Task: estimate the r2SCAN+rVV10 result for a shorted capacitor of polar (Pca21) Hf0.5Zr0.5O2 (001) on Ti-ended TiN(111) and under W(110) (8 cation planes thick, ordered alloy, rock-salt TiN and bcc W strained to fit the film, abrupt single-domain model, polarization counted from cubic fluorite, polarized away from the top interface, at the interface that the polarization points away from) (remark: not checked against measurements; the film became distorted at an interface).
Answer: N_contacts/A for Hf(film)–W(electrode) 15.1 per nm², shortest distance from a film hafnium atom to an electrode tungsten atom 2.91 Å and interatomic distance averaged over Hf(film)···W(electrode) contacts 3.49 Å

Q: What does r2SCAN+rVV10 give for (001)-oriented polar orthorhombic Hf0.5Zr0.5O2 (space group Pca2_1) between short-circuited (110)-oriented tungsten electrodes (8 cation planes thick, ordered alloy, bcc W strained to fit the film, abrupt single-domain model, polarization counted from cubic fluorite, with 1 O added for each outermost cation at its top interface, polarized toward the top interface, at the interface that the polarization points away from) (remark: not checked against measurements)?
A: The N_contacts/A for Hf(film)–W(electrode) is 15.1 per nm², the shortest distance from a film hafnium atom to an electrode tungsten atom is 2.93 Å and the interatomic distance averaged over Hf(film)···W(electrode) contacts is 3.51 Å.

Q: What does r2SCAN+rVV10 give for a shorted capacitor of polar (Pca21) Hf0.5Zr0.5O2 (111) between N-ended WN(0001) electrodes (6 cation planes thick, ordered alloy, NiAs-type WN strained to fit the film, abrupt single-domain model, polarization counted from cubic fluorite, at the interface that the polarization points toward) (remark: not checked against measurements; an electrode reconstructed)?
A: The N_contacts/A for Hf(film)–W(electrode) is 8.8 per nm², the shortest distance from a film hafnium atom to an electrode tungsten atom is 3.64 Å and the interatomic distance averaged over Hf(film)···W(electrode) contacts is 3.71 Å.